{"formula": "Sc2Au4ZnGa", "sg": "P4/mmm", "xc": "DFT (r2SCAN)", "volume [Å³/atom]": 18}
{"formula": "SnGe₄O₉", "sg": "C2, monoclinic", "xc": "HISS", "volume [Å³/atom]": 13}